Calculated properties

When a neutral Te antisite on the Se site in a sheet of Al₂TeSe (periodic cell with 36 atoms) is calculated with HSE06@PBE, the computed maximum gap around the Fermi energy is 2.248 eV and the computed ε(lowest unoccupied) − ε(highest occupied) is 2.248 eV.
Experimentally, undoped CdTe (phase not stated) has a band gap of 1.44 eV (298 K, one of two polymorphs). We ran DFT-LDA on the neutral Te vacancy in CdTe (I4̄m2, #119) (biaxial ε∥ = +0.75% on (001), 32 atoms/cell) and found that its computed maximum gap around the Fermi energy is 1.149 eV and its computed ε(lowest unoccupied) − ε(highest occupied) is 1.149 eV.
When Na4SnO3 (P1) is calculated with HSE06@PBE, the computed maximum gap around the Fermi energy is 2.669 eV and the computed ε(lowest unoccupied) − ε(highest occupied) is 2.669 eV.
When As substituting for Se (next to 3 Cd and 1 Mg) in MgCd2ZnSe4 (R3m) (25% As) is calculated with LAK (remark: doubtful), the computed maximum gap around the Fermi energy is 0.558 eV.